Q: What does r²SCAN+rVV10 give for the band of the Hf-Cl stretch of Cl bonded to Hf (mixed with the torsion of OH bonded to Si; 2 modes per cell) at the reacting site after the step O-H* + HfCl4 → O-HfCl3* + HCl on amorphous SiO2 with 4.1 OH per nm² (1.5 nm² cell) (remark: one small patch, and a learned potential made the glass; the product may have lower forms)?
A: The bond length averaged over the stretching bonds is 2.307 Å and the Cartesian spring constant between the bonded atoms along the internuclear axis is 15.9 eV/Å².